formula & space group & case & functional & remark & result \\
\hline
rhombohedral Y$_{8}$PtGe$_{3}$Te$_{4}$ & No. 166 & neutral point defect V$_{\mathrm{Te}}$ (site 2 of 2), 32-atom cell, from the pure elements & BEEF-vdW & doubtful: it includes the strain energy of another functional's geometry & defect formation enthalpy ΔH$_{f}$ 3.73 eV \\
monoclinic La$_{2}$NiGeO$_{6}$ & No. 12 & point defect In$_{\mathrm{Ge}}$, 1 in 4 & PBEsol+DMFT & not the ground state & largest persistent d-electron local moment in the paramagnet 1.827 μ_B; largest instantaneous d-electron local moment 1.880 μ_B \\